crystal, symmetry, functional, average volume per atom [Å³/atom]
Ba2(SO4)2·H2O, P21, r2SCAN meta-GGA, 14
Cs20Cu8MoNa2Nb8Te40Ti, C2, r²SCAN+rVV10, 39
ordered Ba2.5Sr0.5MgSi2O8, P2/c, PBE0, 14
Rb4Mg2S5, P1, r²SCAN+rVV10, 30
Ba2InNb3O10, Amm2, r2SCAN meta-GGA, 16
Al2Mn3Si4, C2, r2SCAN meta-GGA, 12
LaLu3O16Pa4, P-4m2, HSE06 hybrid DFT, 13
CoTa2F12·2H2O, P1, r²SCAN+rVV10, 13
ordered Cd0.5Zn0.5Te0.25Se0.75, C2, r²SCAN+rVV10, 27
Be2Ni5Ta, P4/nmm, r2SCAN meta-GGA, 10
B2CNi2Sr, I4/mmm, r2SCAN meta-GGA, 12
AlVZn2, P4/mmm, r2SCAN meta-GGA, 14